First-principles data

gas-phase reaction [GaH2Cl]2 → 2 GaH2Cl by a collision-limit estimate on ωB97M-V//PBE0-D3(BJ) (remark: not checked against measurements) -> upper limit of log10 k∞ (k∞ in s⁻¹) at 200 °C 6.1, upper limit of log10 k∞ (k∞ in s⁻¹) at 300 °C 8.1, upper limit of log10 k∞ (k∞ in s⁻¹) at 400 °C 9.5
the gas-phase reaction NH2Br → NHBr + H by a collision-limit estimate on PBE0-D3(BJ) (remark: not checked against measurements) -> upper limit of log10 k∞ (k∞ in s⁻¹) at 200 °C -24.8, upper limit of log10 k∞ (k∞ in s⁻¹) at 300 °C -17.5, upper limit of log10 k∞ (k∞ in s⁻¹) at 400 °C -12.4
gas-phase reaction TiCl3(OCH2CF3) → TiCl3 + OCH2CF3 by a collision-limit estimate on CCSD(T)//PBE0-D3(BJ) (remark: not checked against measurements) -> upper limit of log10 k∞ (k∞ in s⁻¹) at 200 °C -25.6, upper limit of log10 k∞ (k∞ in s⁻¹) at 300 °C -17.8, upper limit of log10 k∞ (k∞ in s⁻¹) at 400 °C -12.3
gas-phase reaction NiCl2(AsH3) → NiCl2 + AsH3 by a collision-limit estimate on r2SCAN-D4//PBE0-D3(BJ) (remark: not checked against measurements) -> upper limit of log10 k∞ (k∞ in s⁻¹) at 200 °C 8.3, upper limit of log10 k∞ (k∞ in s⁻¹) at 300 °C 9.5, upper limit of log10 k∞ (k∞ in s⁻¹) at 400 °C 10.4
the gas-phase reaction TeEtCl → TeCl + Et by a collision-limit estimate on CCSD(T)//PBE0-D3(BJ) (remark: not checked against measurements; spin-orbit coupling is treated only roughly) -> upper limit of log10 k∞ (k∞ in s⁻¹) at 200 °C -5.7, upper limit of log10 k∞ (k∞ in s⁻¹) at 300 °C -1.5, upper limit of log10 k∞ (k∞ in s⁻¹) at 400 °C 1.4
gas-phase reaction TaF5(CO) → TaF5 + CO by a collision-limit estimate on ωB97M-V//PBE0-D3(BJ) (remark: not checked against measurements; at the collision or kT/h limit) -> upper limit of log10 k∞ (k∞ in s⁻¹) at 200 °C 13.0
gas-phase reaction Ga(GeH3)Cl2 → GaCl2 + GeH3 by a collision-limit estimate on r2SCAN-D4//PBE0-D3(BJ) (remark: not checked against measurements) -> upper limit of log10 k∞ (k∞ in s⁻¹) at 200 °C -11.3, upper limit of log10 k∞ (k∞ in s⁻¹) at 300 °C -6.2, upper limit of log10 k∞ (k∞ in s⁻¹) at 400 °C -2.7
the gas-phase reaction Cr(CO)4 → Cr(CO)3 + CO by a collision-limit estimate on ωB97M(2)//PBE0-D3(BJ) (remark: not checked against measurements; far from the other functionals; a ground state's spin is unsure) -> upper limit of log10 k∞ (k∞ in s⁻¹) at 200 °C -8.3, upper limit of log10 k∞ (k∞ in s⁻¹) at 300 °C -3.4, upper limit of log10 k∞ (k∞ in s⁻¹) at 400 °C 0.1
gas-phase reaction ZrF2Cl2 → ZrFCl2 + F by a collision-limit estimate on r2SCAN-D4//PBE0-D3(BJ) (remark: not checked against measurements) -> upper limit of log10 k∞ (k∞ in s⁻¹) at 200 °C -53.3, upper limit of log10 k∞ (k∞ in s⁻¹) at 300 °C -41.0, upper limit of log10 k∞ (k∞ in s⁻¹) at 400 °C -32.4
the gas-phase reaction BH3(PMe3) → BH3 + PMe3 by a collision-limit estimate on ωB97M(2)//PBE0-D3(BJ) (remark: not checked against measurements) -> upper limit of log10 k∞ (k∞ in s⁻¹) at 200 °C -0.3, upper limit of log10 k∞ (k∞ in s⁻¹) at 300 °C 2.7, upper limit of log10 k∞ (k∞ in s⁻¹) at 400 °C 4.9
gas-phase reaction BiCl2(OiPr) → BiCl2 + OiPr by a collision-limit estimate on r2SCAN-D4//PBE0-D3(BJ) (remark: not checked against measurements) -> upper limit of log10 k∞ (k∞ in s⁻¹) at 200 °C -7.9, upper limit of log10 k∞ (k∞ in s⁻¹) at 300 °C -3.1, upper limit of log10 k∞ (k∞ in s⁻¹) at 400 °C 0.3
gas-phase reaction Sn(iBu)Cl3 → SnCl3 + iBu by a collision-limit estimate on ωB97M(2)//PBE0-D3(BJ) (remark: not checked against measurements) -> upper limit of log10 k∞ (k∞ in s⁻¹) at 200 °C -12.1, upper limit of log10 k∞ (k∞ in s⁻¹) at 300 °C -6.4, upper limit of log10 k∞ (k∞ in s⁻¹) at 400 °C -2.5
gas-phase reaction Nb(NEt2)5 → Nb(NEt2)4 + NEt2 by a collision-limit estimate on ωB97M-V//PBE0-D3(BJ) (remark: not checked against measurements) -> upper limit of log10 k∞ (k∞ in s⁻¹) at 200 °C 2.1, upper limit of log10 k∞ (k∞ in s⁻¹) at 300 °C 5.5, upper limit of log10 k∞ (k∞ in s⁻¹) at 400 °C 7.9
gas-phase reaction ZrEtCl3 → ZrCl3 + Et by a collision-limit estimate on PBE0-D3(BJ) (remark: not checked against measurements) -> upper limit of log10 k∞ (k∞ in s⁻¹) at 200 °C -10.6, upper limit of log10 k∞ (k∞ in s⁻¹) at 300 °C -5.5, upper limit of log10 k∞ (k∞ in s⁻¹) at 400 °C -1.9
gas-phase reaction Cr(CO)5(CNMe) → Cr(CO)4(CNMe) + CO, CNMe: methyl isocyanide by a collision-limit estimate on CCSD(T)//PBE0-D3(BJ) (remark: not checked against measurements; the program warned about an electronic state) -> upper limit of log10 k∞ (k∞ in s⁻¹) at 200 °C 0.3, upper limit of log10 k∞ (k∞ in s⁻¹) at 300 °C 3.7, upper limit of log10 k∞ (k∞ in s⁻¹) at 400 °C 6.0
gas-phase reaction Hf(NMe2)3(OiPr) → Hf(NMe2)2(OiPr) + NMe2 by a collision-limit estimate on CCSD(T)//PBE0-D3(BJ) (remark: not checked against measurements) -> upper limit of log10 k∞ (k∞ in s⁻¹) at 200 °C -23.3, upper limit of log10 k∞ (k∞ in s⁻¹) at 300 °C -15.8, upper limit of log10 k∞ (k∞ in s⁻¹) at 400 °C -10.5
gas-phase reaction BiCl2(OH) → BiCl2 + OH by a collision-limit estimate on r2SCAN-D4//PBE0-D3(BJ) (remark: not checked against measurements) -> upper limit of log10 k∞ (k∞ in s⁻¹) at 200 °C -15.6, upper limit of log10 k∞ (k∞ in s⁻¹) at 300 °C -9.9, upper limit of log10 k∞ (k∞ in s⁻¹) at 400 °C -5.8
gas-phase reaction FeI2 → FeI + I by a collision-limit estimate on r2SCAN-D4//PBE0-D3(BJ) (remark: not checked against measurements; a ground state's spin is unsure) -> upper limit of log10 k∞ (k∞ in s⁻¹) at 200 °C -20.2, upper limit of log10 k∞ (k∞ in s⁻¹) at 300 °C -13.8, upper limit of log10 k∞ (k∞ in s⁻¹) at 400 °C -9.3
the gas-phase reaction TiPhCl3 → TiCl3 + Ph by a collision-limit estimate on CCSD(T)//PBE0-D3(BJ) (remark: not checked against measurements) -> upper limit of log10 k∞ (k∞ in s⁻¹) at 200 °C -11.0, upper limit of log10 k∞ (k∞ in s⁻¹) at 300 °C -5.8, upper limit of log10 k∞ (k∞ in s⁻¹) at 400 °C -2.1
the gas-phase reaction RhI2 → RhI + I by a collision-limit estimate on PBE0-D3(BJ) (remark: not checked against measurements; a ground state's spin is unsure; spin-orbit coupling is treated only roughly) -> upper limit of log10 k∞ (k∞ in s⁻¹) at 200 °C -5.8, upper limit of log10 k∞ (k∞ in s⁻¹) at 300 °C -1.9, upper limit of log10 k∞ (k∞ in s⁻¹) at 400 °C 0.8
gas-phase reaction Rh(hfac)(C2H4)2 → Rh(hfac)(C2H4) + C2H4, hfac: hexafluoroacetylacetonato by a collision-limit estimate on PBE0-D3(BJ) (remark: not checked against measurements) -> upper limit of log10 k∞ (k∞ in s⁻¹) at 200 °C -0.5, upper limit of log10 k∞ (k∞ in s⁻¹) at 300 °C 2.9, upper limit of log10 k∞ (k∞ in s⁻¹) at 400 °C 5.3
gas-phase reaction InMe2(GeH3) → InMe2 + GeH3 by a collision-limit estimate on ωB97M(2)//PBE0-D3(BJ) (remark: not checked against measurements) -> upper limit of log10 k∞ (k∞ in s⁻¹) at 200 °C -11.5, upper limit of log10 k∞ (k∞ in s⁻¹) at 300 °C -6.5, upper limit of log10 k∞ (k∞ in s⁻¹) at 400 °C -3.1
gas-phase reaction Ge(OtBu)2 → Ge(OtBu) + OtBu by a collision-limit estimate on CCSD(T)//PBE0-D3(BJ) (remark: not checked against measurements) -> upper limit of log10 k∞ (k∞ in s⁻¹) at 200 °C -23.3, upper limit of log10 k∞ (k∞ in s⁻¹) at 300 °C -15.7, upper limit of log10 k∞ (k∞ in s⁻¹) at 400 °C -10.4
the gas-phase reaction GaCl2(OiPr) → GaCl2 + OiPr by a collision-limit estimate on r2SCAN-D4//PBE0-D3(BJ) (remark: not checked against measurements) -> upper limit of log10 k∞ (k∞ in s⁻¹) at 200 °C -18.5, upper limit of log10 k∞ (k∞ in s⁻¹) at 300 °C -11.8, upper limit of log10 k∞ (k∞ in s⁻¹) at 400 °C -7.2